According to PBEsol, the 8-formula-unit BaTiO$_{3}$ perovskite supercell with 4 La substituted for Ba and 4 Al for Ti (single SQS, unstressed, space group Cc (No. 9), a ≤ b ≤ c (pseudocubic), single-domain, T = 0 K, strain held fixed) (remark: the same calculation in r2SCAN+rVV10 missed its lab check; a very soft mode makes the permittivity uncertain along one axis) has a mean static permittivity of 81.4, a static permittivity along a of 63.9, a static permittivity along b of 63.9 and a static permittivity along c of 117.
According to r2SCAN+rVV10 with PBEsol's Born charges and ε∞, BaZrO$_{3}$ perovskite with 2 La on Ba sites and 1 barium vacancy per 8 f.u. (lowest-energy configuration found, zero stress, space group Pm, pseudocubic axes a ≤ b ≤ c, single-domain response at 0 K and constant strain) (remark: this method missed its lab check; a very soft mode makes the permittivity uncertain along one axis; the cell is polar, so this may be a frozen ferroelectric's response) has a mean static permittivity of 44.5, a static permittivity along a of 35.7, a static permittivity along b of 61.1 and a static permittivity along c of 36.7.
According to LDA, Al/W co-doped tetragonal HfO$_{2}$ (P42/nmc) with 6.25% Al and 3.12% W on the cation sites (zero pressure, one Hf$_{29}$Al$_{2}$WO$_{64}$ SQS) (remark: the same calculation in r2SCAN+rVV10 missed its lab check; the tetragonal cell is distorted, and is tetragonal only on average) has a mean static permittivity (at fixed strain) of 29.3, a lowest principal static permittivity (at fixed strain) of 17.6, a middle principal static permittivity (at fixed strain) of 32.5 and a highest principal static permittivity (at fixed strain) of 37.9.
According to r²SCAN, vacancy-compensated Ba-doped Pca2₁ Hf$_{0.25}$Zr$_{0.75}$O$_{2}$, Ba on 3.12% of cation sites and vacancies on 1.56% of O sites (zero pressure, one Zr$_{24}$Hf$_{7}$BaO$_{63}$ SQS) has a mean static permittivity (at fixed strain) of 25.2, a static permittivity along the long axis a (at fixed strain) of 21.9, a static permittivity along b (at fixed strain) of 26.6 and a static permittivity along the polar axis c (at fixed strain) of 27.2.
According to HSE06, ZrO$_{2}$ in the monoclinic P21/c phase with cation-site fractions of 3.12% Y and 3.12% Gd and a compensating O-site vacancy fraction of 1.56% (zero pressure, one Zr$_{30}$YGdO$_{63}$ SQS) has a mean static permittivity (at fixed strain) of 19.1, a lowest principal static permittivity (at fixed strain) of 16.5, a middle principal static permittivity (at fixed strain) of 19.5 and a highest principal static permittivity (at fixed strain) of 21.2.
At the HSE06 level, barium and molybdenum co-doped HfO$_{2}$, monoclinic P21/c polymorph, 3.12% and 3.12% of cation sites respectively (zero pressure, one Hf$_{30}$BaMoO$_{64}$ SQS) shows a mean static permittivity (at fixed strain) of 19.3, a lowest principal static permittivity (at fixed strain) of 15.7, a middle principal static permittivity (at fixed strain) of 19.8 and a highest principal static permittivity (at fixed strain) of 22.4.
According to PBEsol, tetragonal P42/nmc HfO$_{2}$ co-doped with V on 12.5% of cation sites and N on 6.25% of anion sites (zero pressure, one Hf$_{28}$V$_{4}$O$_{60}$N$_{4}$ SQS) (remark: the same calculation in r2SCAN+rVV10 missed its lab check; the tetragonal cell is distorted, and is tetragonal only on average) has a mean static permittivity (at fixed strain) of 34.6, a lowest principal static permittivity (at fixed strain) of 20.6, a middle principal static permittivity (at fixed strain) of 38.4 and a highest principal static permittivity (at fixed strain) of 44.8.
At the r2SCAN+rVV10 level, Hf$_{0.5}$Zr$_{0.5}$O$_{2}$ in the monoclinic P21/c phase with cation-site fractions of 12.5% Gd and 6.25% Si and a compensating O-site vacancy fraction of 3.12% (zero pressure, one Hf$_{13}$Zr$_{13}$Gd$_{4}$Si$_{2}$O$_{62}$ SQS) shows a mean static permittivity (at fixed strain) of 17.7, a lowest principal static permittivity (at fixed strain) of 15.5, a middle principal static permittivity (at fixed strain) of 18.4 and a highest principal static permittivity (at fixed strain) of 19.3.
According to r2SCAN+rVV10, tetragonal P42/nmc Hf$_{0.75}$Zr$_{0.25}$O$_{2}$ with Ca substituting 3.12% of the cation sites and charge-compensating vacancies on 1.56% of the O sites (zero pressure, one Hf$_{23}$Zr$_{8}$CaO$_{63}$ SQS) (remark: this method missed its lab check; linear only in small fields; functionals disagree widely) has a mean static permittivity (at fixed strain) of 59.6, a lowest principal static permittivity (at fixed strain) of 19.3, a middle principal static permittivity (at fixed strain) of 75.4 and a highest principal static permittivity (at fixed strain) of 84.0.
According to PBEsol, tetragonal (P42/nmc) Hf0.25Zr0.75O2 with Ti on 3.12% of the cation sites (stress-free, one quasi-random Zr24Hf7TiO64 cell) (remark: the same calculation in r2SCAN+rVV10 missed its lab check) has a mean static permittivity (at fixed strain) of 55.2, a lowest principal static permittivity (at fixed strain) of 19.7, a middle principal static permittivity (at fixed strain) of 72.7 and a highest principal static permittivity (at fixed strain) of 73.4.
According to r²SCAN, vacancy-compensated Ga-doped Pca2₁ Hf$_{0.25}$Zr$_{0.75}$O$_{2}$, Ga on 6.25% of cation sites and vacancies on 1.56% of O sites (zero pressure, one Zr$_{23}$Hf$_{7}$Ga$_{2}$O$_{63}$ SQS) has a mean static permittivity (at fixed strain) of 27.4, a static permittivity along the long axis a (at fixed strain) of 21.1, a static permittivity along b (at fixed strain) of 28.0 and a static permittivity along the polar axis c (at fixed strain) of 33.1.
According to LDA, monoclinic Hf$_{0.5}$Zr$_{0.5}$O$_{2}$ of space group P21/c doped with Al at a 6.25% cation-site fraction and Cl at a 3.12% anion-site fraction (zero pressure, one Hf$_{15}$Zr$_{15}$Al$_{2}$O$_{62}$Cl$_{2}$ SQS) has a mean static permittivity (at fixed strain) of 18.4, a lowest principal static permittivity (at fixed strain) of 15.4, a middle principal static permittivity (at fixed strain) of 19.2 and a highest principal static permittivity (at fixed strain) of 20.5.
At the r²SCAN level, monoclinic ZrO$_{2}$ of space group P21/c doped with Sc at a 3.12% cation-site fraction and H at a 1.56% anion-site fraction (zero pressure, one Zr$_{31}$ScO$_{63}$H SQS) shows a mean static permittivity (at fixed strain) of 19.8, a lowest principal static permittivity (at fixed strain) of 16.5, a middle principal static permittivity (at fixed strain) of 20.7 and a highest principal static permittivity (at fixed strain) of 22.2.
At the HSE06 level, polar orthorhombic (Pca21) Hf0.5Zr0.5O2 with Gd on 12.5% of the cation sites and F on 6.25% of the anion sites (stress-free, one quasi-random Hf14Zr14Gd4O60F4 cell) shows a mean static permittivity (at fixed strain) of 22.2, a static permittivity along the long axis a (at fixed strain) of 19.6, a static permittivity along b (at fixed strain) of 22.9 and a static permittivity along the polar axis c (at fixed strain) of 24.2.
At the LDA level, 8-formula-unit perovskite BaTiO$_{3}$ supercell with 1 Bi_Ba and 1 K_Ba (lowest-energy arrangement among those sampled, no residual stress, space group P4mm, pseudocubic axes a ≤ b ≤ c, single domain, 0 K, constant-strain conditions) (remark: the same calculation in r2SCAN+rVV10 missed its lab check; a very soft mode makes the permittivity uncertain along one axis; functionals give different space groups; the cell is polar, so this may be a frozen ferroelectric's response) shows a mean static permittivity of 287, a static permittivity along a of 416, a static permittivity along b of 416 and a static permittivity along c of 27.0.
According to LDA, perovskite SrTiO3 with 4 Ba for Sr and 4 Hf for Ti in 8 formula units (one quasi-random cell, stress-free, space group Cc, pseudocubic axes a ≤ b ≤ c, single domain at 0 K and fixed strain) (remark: the same calculation in r2SCAN+rVV10 missed its lab check; the cell is polar, so this may be a frozen ferroelectric's response; omits the quantum motion that keeps real SrTiO3 non-polar) has a mean static permittivity of 53.7, a static permittivity along a of 62.3, a static permittivity along b of 49.4 and a static permittivity along c of 49.4.